Simulation summary

| crystal | space group | case | functional | remark | result |
|---|---|---|---|---|---|
| Cu3Nb2N3S | P3m1 | - | r2SCAN+rVV10 | - | V/N 13.2 Å^3/atom |
| SmAlSF4 | P63/mmc | - | r2SCAN+rVV10 | 4f levels left out | computed smallest direct gap 4.60 eV |
| HfFeNiO5 | P21/c, no. 14 | - | r2SCAN+U | - | magnetic moment per atom 0.00 μB/atom |
| PtMoO5 | P21 | - | r2SCAN+rVV10 | - | ρ 7.87 g cm⁻³; E_compound − E_competing phases 34 meV per atom; cohesive energy (E_coh) 5.22 eV/atom |
| Ni2CuBiO6 | P1, no. 1 | - | r2SCAN+U+rVV10 | - | ΔE_f -0.95 eV/atom |
| Fe4Mn3CrTi3Zr | R3m, no. 160 | double counting: fixed, bands: pbesol, kelvin: 600 | PBEsol+DMFT at 600 K with a fixed double counting, paramagnetic | - | charge gap of the paramagnetic DMFT solution 0.0 eV; mass renormalisation factor within DMFT 1.97; DMFT Sommerfeld coefficient per mole of formula units 101.2 mJ/(mol K²); maximum persistent local magnetic moment along one axis in the paramagnetic state (DMFT) 0.94 Bohr magnetons; max. local √⟨m_z²⟩ (DMFT) 2.24 Bohr magnetons |
| Mn2Ti4Hf | R-3m, no. 166 | (11-26) face | r²SCAN | - | γ_surf 1.95 J m⁻² |
| Fe17Hf2 | P63/mmc, no. 194 | - | r²SCAN | - | highest magnetic moment on any atom 2.86 Bohr magnetons; net magnetization 1.98 T; magnitude of the spin polarisation P at the Fermi energy 42 %; FM stabilisation energy against the most favourable competing order 143 meV per magnetic atom |